Calculations on monoclinic Na₂Sr₂PbO₅ (space group No. 5) with DFT (r2SCAN) yield a density of 5.60 g/cm3 and an E_coh of 4.34 eV per atom.
Calculations on hexagonal MgAuIn (space group No. 189) with DFT (r2SCAN) yield an E_f of -0.40 eV per atom.
Calculations on PdPt2S6 (space group P-3m1) with r2SCAN+rVV10 yield an E_f of -0.37 eV per atom.
Calculations on tetragonal NaBC₄O₈ (space group No. 125) with DFT (r2SCAN) yield a net spin moment of 0.00 μB per atom.
Calculations on tetragonal MgPt₂ZnSn₂ (space group No. 115) (wavelength: 633, thickness: 10) with PBEsol, from the optical spectrum yield a Drude plasma frequency of 7.10 eV.
Calculations on rhombohedral LuTaC₂ (space group No. 166) with DFT (r2SCAN) yield a theoretical energy gap of 0.00 eV.
Calculations on BN (space group R3m) with the Bethe-Salpeter equation (on r2SCAN's bands) yield a BSE binding energy of the lowest singlet exciton of 0.692 eV, an energy offset ΔE of the lowest optically bright exciton from the lowest singlet state of 0.000 meV, a total oscillator strength f_tot of the first bright exciton of 1.76 per nm³ and an exciton singlet–triplet splitting of 62.1 meV. Experimentally, BN (hBN, P63/mmc) has an exciton binding energy of 149 meV (single crystal, optical absorption and cathodoluminescence).
Calculations on tetragonal Mg₂RhH₂ (space group No. 139) with DFT-PBEsol yield a ratio of the largest to the smallest principal resistivity of 1.35, a minimum eigenvalue of the electron-phonon resistivity tensor ρ_e-ph at room temperature of 18.10 μΩ-cm and a line resistivity at 8 nm linewidth and 300 K (square cross-section) of 29.3 μΩ-cm.
With DFT-PBEsol, we obtain for CrB-type SrSi a line resistivity at 8 nm linewidth and 300 K (square cross-section) of 37.6 μΩ-cm.
Calculations on AcOsN2 (space group P4/mmm) with phonons alone in r2SCAN, at 300 K yield a r2SCAN electron mean free path at room temperature of 16.0 nm.
With hybrid DFT (HSE06), we obtain for monoclinic RhTeBr (space group No. 12) a theoretical minimum direct band gap of 1.49 eV.
With DFT-PBEsol, we obtain for cubic Li₂ZnGa (space group No. 216) a minimum eigenvalue of the electron-phonon resistivity tensor ρ_e-ph at room temperature of 6.74 μΩ-cm, a ratio of the largest to the smallest principal resistivity of 1.00, a phonon-limited electrical resistivity at 77 K from the Ziman formula of 0.92 μΩ-cm, a relative temperature coefficient of the electron-phonon resistivity, d(ln ρ)/dT, at room temperature of 0.38 % per K, a τ_Drude(300 K) of 13.6 fs and a DFT-PBEsol intraband plasma frequency of 7.32 eV.